Simulation summary

Q: What does HISS give for the (10-10) surface of Ta2Mn3Si in P63/mmc (8.3 Å film)?
A: The theoretical band-gap energy is 0.00 eV.

Task: estimate the PBEsol result for a neutral missing Mo atom (VMo) in intermetallic TaW₂Mo in Imm2 (supercell of 36 atoms).
Answer: D(E) averaged from about 0.4 eV below to about 0.4 eV above E_F 0.533 states/eV per atom

Task: estimate the r²SCAN+SOC result for intermetallic CaLa₉Y₂ in P4/mmm.
Answer: D(E) averaged from about 0.4 eV below to about 0.4 eV above E_F 1.468 states/eV per atom

Q: What does MACE-MPA-0 (machine-learned potential) give for intermetallic Mg₇In₂ (112̄0) in P3̄1m (d_slab = 5.5 Å) (remark: doubtful: the cells may differ in a second way, such as a distortion that only some of them made, so their differences needn't come from the stated change)?
A: The surface energy σ is 0.57 J m-2.

Q: What does r2SCAN give for Mn substituting for vanadium (Mn(V)) in titanium vanadium nitride Ti₃VN₄ in Cmmm (1/4 substitution) (remark: doubtful: the cells may be in different spin or electronic states, so their differences needn't come from the stated change)?
A: The D(E) averaged from about 0.4 eV below to about 0.4 eV above E_F is 0.397 states/eV per atom.

Task: estimate the r²SCAN+SOC result for the niobium zinc aluminum carbide Nb₄ZnAlC₂ in P6̄m2.
Answer: D(E) averaged from about 0.4 eV below to about 0.4 eV above E_F 0.426 states/eV per atom

Q: What does PET-MAD-S 1.6 (machine-learned potential) give for AgGeSiP3 in Cm?
A: The lowest zone-center optical phonon frequency (negative if imaginary) is 61.43 1/cm.

Q: What does r2SCAN give for the (10-11) surface of CaTiO3 in R-3 (17.4 Å film)?
A: The IP is 5.19 eV.

Q: What does HSE06 give for the (101̄0) facet of magnesium platinum aluminum germanide Mg₃PtAl₃Ge₂ in P6̄2m (d_slab = 17.5 Å)?
A: The D(E) averaged from about 0.2 eV below to about 0.2 eV above E_F is 0.198 states/eV per atom.

Task: estimate the rev-vdW-DF2 result for a nanosheet of TiGeTe₆ in C2/m (layer count 1).
Answer: hole effective mass m_h* harmonically averaged over directions 0.142 m_0

Q: What does r2SCAN give for Bi substituting for Zn in Ca2ZnSi2O7 in P-421m (1 in 4) (remark: doubtful: two programs disagree under PBEsol)?
A: The largest local magnetic moment (spin contribution) is 0.343 μ_B.

Q: What does PBEsol give for a (10-10) film of Ca3IrAl3Si2 (about 12 Å thick (on the ordered crystal's own axes), with Ba for the outermost Ca)?
A: The vacuum work function is 2.21 eV.

Task: estimate the MACE-MPA-0 (machine-learned potential) result for MgCd3Zn2Te5Se in Cm.
Answer: bulk modulus 38 GPa

Task: estimate the HSE06 result for the (100) facet of strontium palladium phosphide Sr₂Pd₄P₃ in I4̄m2 (d_slab = 6.3 Å) (remark: doubtful: it includes the strain energy of another functional's geometry).
Answer: surface energy σ 1.10 J m-2

Q: What does HSE12s give for intermetallic Co₂Pd₂Ni (112̄0) in R3m (d_slab = 3.9 Å) (remark: doubtful: the run may have ended in a false, metastable or unconverged electronic or spin state)?
A: The vacuum work function is 4.32 eV.

Task: estimate the HSE12s+SOC result for the (010) surface of NbWMo4 in Cmm2 (4.5 Å film).
Answer: D(E) averaged from about 0.2 eV below to about 0.2 eV above E_F 0.809 states/eV per atom

Q: What does SevenNet-l3i5 (machine-learned potential) give for the manganese germanide MnGe in P6/mmm?
A: The mean atomic volume is 14.5 Å^3/atom.

Task: estimate the PBEsol result for a neutral O interstitial in CuF3 in P6322 (24-atom cell) (remark: doubtful: the cells may be in different spin or electronic states, so their differences needn't come from the stated change).
Answer: net spin magnetic moment per cell 0.000 μ_B

Q: What does PBEsol give for Ca10Bi4O3 in I4/mmm?
A: The D(E) averaged from about 0.4 eV below to about 0.4 eV above E_F is 0.500 states/eV per atom.

Q: What does PET-MAD-S 1.6 (machine-learned potential) give for Mo₄As₅P in Cm?
A: The mean atomic volume is 17.4 Å^3/atom.

Q: What does PET-OMat-S (machine-learned potential) give for intermetallic Sc₅ZrAu₄ (110) in P4/mmm (d_slab = 9.4 Å)?
A: The surface energy σ is 1.07 J m-2.

Task: estimate the r2SCAN result for Zn substituting for Cu (ZnCu) (next to 2 Ag and 10 Cu) in intermetallic NiAg₂Cu₅ in Pmmm (1/20 substitution).
Answer: a-axis lattice constant 2.682 Å, b 5.297 Å, c 7.258 Å, average nearest-neighbor distance at the 12-coordinate dopant site 2.674 Å and relative change in volume per atom 0.456 %

Task: estimate the B1WC result for a neutral Sb vacancy in AuSbS2 in P-1 (32-atom cell).
Answer: theoretical largest eigenvalue gap in the neighborhood of the Fermi level 1.018 eV, theoretical electronic gap between occupied and empty levels 0.764 eV, net spin magnetic moment per cell 1 μ_B and largest local magnetic moment (spin contribution) 0.212 μ_B

Task: estimate the HSE06 result for Sn₃Si₃N₈ in P6̄.
Answer: theoretical largest eigenvalue gap in the neighborhood of the Fermi level 2.819 eV and theoretical electronic gap between occupied and empty levels 2.819 eV

Task: estimate the LDA result for the neutral H interstitial (Hᵢ) in 1T-CrTe₂ (supercell of 27 atoms, under chromium-rich conditions) (remark: doubtful: it includes the strain energy of another functional's geometry).
Answer: ΔE_f 0.35 eV

Q: What does r2SCAN give for the (001) facet of rubidium manganese copper telluride Rb₂MnCu₂Te₄ in C2/m (d_slab = 9.6 Å)?
A: The vacuum work function is 4.18 eV.

Task: estimate the SCAN result for PbCd₃Se₂Te₂ (010) in Amm2 (d_slab = 15.1 Å) (remark: doubtful: it includes the strain energy of another functional's geometry).
Answer: surface energy σ 0.17 J m-2

Q: What does PBEsol give for intermetallic FePt₄Zn (101) in P4/mmm (d_slab = 10.6 Å)?
A: The D(E) averaged from about 0.2 eV below to about 0.2 eV above E_F is 0.702 states/eV per atom, the spin polarization near E_F is -20.42 % and the largest local magnetic moment (spin contribution) is 3.145 μ_B.

Task: estimate the r2SCAN result for a neutral missing Mn atom (VMn) (6-fold site) in manganese rhodium selenide Mn₂RhSe₄ in P1 (35-site supercell, all Δμ = 0 relative to the elemental phases).
Answer: ΔE_f 1.51 eV

Q: What does r2SCAN give for a nanosheet of niobium tungsten molybdenum sulfide NbW₂Mo₂S₁₀ in Cm (layer count 1)?
A: The vacuum work function is 5.98 eV.

Q: What does PBEsol give for Ag substituting for Pt (AgPt) (8-fold site) in yttrium platinum arsenide YPt₃As in I4mm (1/15 substitution)?
A: The D(E) averaged from about 0.4 eV below to about 0.4 eV above E_F is 0.450 states/eV per atom.

Task: estimate the r²SCAN+rVV10 result for intermetallic IrPt₃Ni₃ (101̄1) in R3̄ (d_slab = 11.0 Å) (remark: doubtful: it includes the strain energy of another functional's geometry).
Answer: surface energy σ 2.66 J m-2